First-principles data

At the PBEsol level, FeMn$_{2}$Si in P4/mmm shows an elastic constant C12 of 150.2 GPa, an elastic constant C13 of 202.0 GPa, an elastic constant C33 of 346.2 GPa, an elastic constant C44 of 189.9 GPa, a largest spin moment on one atom of 2.025 μB and a Poisson's ratio (Hill average) of 0.290.
According to rVV10, MnTe$_{2}$ in P-3m1 has an elastic constant C12 of 20.53 GPa, an elastic constant C13 of 26.39 GPa, an elastic constant C33 of 42.83 GPa, an elastic constant C44 of 12.18 GPa, a largest spin moment on one atom of 3.317 μB and a Poisson's ratio (Hill average) of 0.319. When MnTe2 (pyrite, Pa-3) is measured, the ordered moment is 5 μB (for Mn).
According to PBEsol, Fe$_{3}$V in Pm-3m (remark: doubtful) has an elastic constant C12 of 208.9 GPa, an elastic constant C44 of 172.4 GPa, a largest spin moment on one atom of 1.091 μB, a Poisson's ratio (Hill average) of 0.306, a longitudinal speed of sound in a polycrystal of 6.822 km/s and a transverse speed of sound in a polycrystal of 3.610 km/s.
According to PBEsol, Au$_{2}$CuV in I-4m2 (remark: not the ground state) has an elastic constant C12 of 154.4 GPa, an elastic constant C13 of 140.3 GPa, an elastic constant C33 of 206.1 GPa, an elastic constant C44 of 70.24 GPa, a largest spin moment on one atom of 1.854 μB and a Poisson's ratio (Hill average) of 0.362.
According to PBEsol, CoFe$_{2}$Pb in F-43m has an elastic constant C12 of 147.3 GPa, an elastic constant C44 of 79.71 GPa, a largest spin moment on one atom of 2.761 μB, a Poisson's ratio (Hill average) of 0.365, a longitudinal speed of sound in a polycrystal of 4.414 km/s and a transverse speed of sound in a polycrystal of 2.032 km/s.
At the PBEsol level, AlFeRh$_{2}$ in P4/mmm shows an elastic constant C12 of 126.3 GPa, an elastic constant C13 of 166.3 GPa, an elastic constant C33 of 314.7 GPa, an elastic constant C44 of 125.2 GPa, a largest spin moment on one atom of 3.120 μB and a Poisson's ratio (Hill average) of 0.304.
According to r2SCAN, B1 SbY has an elastic constant C12 of 19.72 GPa, an elastic constant C44 of 28.60 GPa and a highest zone-centre vibration of the computed cell of 167.8 cm⁻¹.
At the PBEsol level, Co$_{2}$NiPt in P4/mmm shows an elastic constant C12 of 202.1 GPa, an elastic constant C13 of 180.1 GPa, an elastic constant C33 of 355.9 GPa, an elastic constant C44 of 159.8 GPa, a largest spin moment on one atom of 1.808 μB and a Poisson's ratio (Hill average) of 0.282.
At the PBEsol level, Mn$_{2}$Sn in I4/mmm shows an elastic constant C12 of 118.9 GPa, an elastic constant C13 of 119.3 GPa, an elastic constant C33 of 196.2 GPa, an elastic constant C44 of 78.90 GPa, a largest spin moment on one atom of 2.098 μB and a Poisson's ratio (Hill average) of 0.347.
At the PBEsol level, ScCo2Ag in P4/mmm shows an elastic constant C12 of 111.7 GPa, an elastic constant C13 of 123.1 GPa, an elastic constant C33 of 191.2 GPa, an elastic constant C44 of 99.74 GPa, a largest spin moment on one atom of 1.038 μB and a Poisson's ratio (Hill average) of 0.299.
According to PBEsol, FePt2Pd in P4/mmm (remark: not the ground state) has an elastic constant C12 of 112.7 GPa, an elastic constant C13 of 173.2 GPa, an elastic constant C33 of 320.7 GPa, an elastic constant C44 of 104.6 GPa, a largest spin moment on one atom of 2.980 μB and a Poisson's ratio (Hill average) of 0.328.
According to PBEsol, Fe$_{2}$GaZr in Fm-3m has an elastic constant C12 of 135.7 GPa, an elastic constant C44 of 99.56 GPa, a largest spin moment on one atom of 0.518 μB, a Poisson's ratio (Hill average) of 0.293, a longitudinal speed of sound in a polycrystal of 5.998 km/s and a transverse speed of sound in a polycrystal of 3.245 km/s.
According to PBEsol, TiPtAl2 in Fm-3m has an elastic constant C12 of 130.1 GPa, an elastic constant C44 of 84.93 GPa, a largest spin moment on one atom of 1.423 μB, a Poisson's ratio (Hill average) of 0.329, a longitudinal speed of sound in a polycrystal of 5.261 km/s and a transverse speed of sound in a polycrystal of 2.655 km/s.
At the PBEsol level, Co$_{2}$FeZn in P4/mmm shows an elastic constant C12 of 69.80 GPa, an elastic constant C13 of 179.2 GPa, an elastic constant C33 of 216.2 GPa, an elastic constant C44 of 152.3 GPa, a largest spin moment on one atom of 2.728 μB and a Poisson's ratio (Hill average) of 0.325.
At the PBEsol level, AgCoP in F-43m shows an elastic constant C12 of 125.2 GPa, an elastic constant C44 of 22.28 GPa, a largest spin moment on one atom of 0.176 μB, a Poisson's ratio (Hill average) of 0.413, a longitudinal speed of sound in a polycrystal of 4.926 km/s and a transverse speed of sound in a polycrystal of 1.893 km/s.
At the PBEsol level, RhCo2Sn in P4/mmm shows an elastic constant C12 of 195.5 GPa, an elastic constant C13 of 155.2 GPa, an elastic constant C33 of 220.5 GPa, an elastic constant C44 of 99.70 GPa, a largest spin moment on one atom of 1.359 μB and a Poisson's ratio (Hill average) of 0.344.